DFT results

PtIrLa3(110) surface (#12), 8.2 Å slab
functional: r2SCAN
work function: 2.78 eV

SnHgCu2S4 (#121), Cd_Sn center, site fraction 1/5
functional: r2SCAN
lattice constant a: 5.565 Å
lattice constant c: 11.01 Å
mean distance from the doped site to its 4 nearest neighbours: 2.518 Å
change in volume per atom: -0.108 %

SnGaHf4N2 (#187), Nb_Hf center (site 2 of 2), site fraction 1/16
functional: HSE06
density of states within about 0.4 eV of the Fermi level: 0.305 states/eV per atom

rocksalt lutetium monosulfide
functional: vdW-DF-cx
computed band gap: 0.00 eV

Y8Si3Te3Se (#166), Se_Si⁰ center, simulation box of 30 atoms
functional: r2SCAN+D3(BJ)-ATM
density of states within about 0.4 eV of the Fermi level: 0.385 states/eV per atom

HfNi6Ge4 (#187), V_Ni⁰ center (11-fold site), 33-atom simulation cell, with respect to the elemental phases
functional: HSE06
remark: doubtful: it includes the strain energy of another functional's geometry
formation energy: 1.32 eV

Zr2Co2Au (P4/mbm), (100) surface, 3.4 Å film
functional: r2SCAN+rVV10
computed band gap: 0.00 eV

neptunyl difluoride (#166), two-dimensional structure, layer number N = 1
functional: r2SCAN+D3(BJ)
net magnetic moment: 0.20 μB per atom

NiCoCaSi2 (#119)
functional: rMS-RPBEl
remark: doubtful: it includes the strain energy of another functional's geometry
formation energy: -0.52 eV per atom

Ti3MoRh2 (P-3m1), Ag substituting for Rh (next to 8 Ti), 1 in 12
functional: HSE06
density of states within about 0.4 eV of the Fermi level: 0.372 states/eV per atom

Ti2MgC (#166), Si_C center, site fraction 1/7
functional: PBEsol
density of states within about 0.4 eV of the Fermi level: 0.629 states/eV per atom

Ni2Co3Ru2 (#8), V_Ni⁰ center (next to 6 Co, 2 Ni and 4 Ru), simulation box of 28 atoms
functional: HSE06
density of states within about 0.4 eV of the Fermi level: 0.391 states/eV per atom
spin polarisation near the Fermi level: -24.62 %
net spin moment of the cell: 41.9 μB
largest spin moment on one atom: 2.322 μB

D022 niobium trialuminide, Ta_Al center (site 2 of 2), site fraction 1/27
functional: HSE06
remark: doubtful: it includes the strain energy of another functional's geometry
substitution energy: 2.11 eV

Pd8MnV2(001) surface (#12), 11.7 Å slab
functional: PBEsol
remark: doubtful
work function: 4.39 eV

ScLuY2O6 (#187)
functional: r2SCAN+D3(BJ)-ATM
volume: 14.0 Å³ per atom

Ta4VMn5 (P4/mmm)
functional: PBEsol
computed band gap: 0.00 eV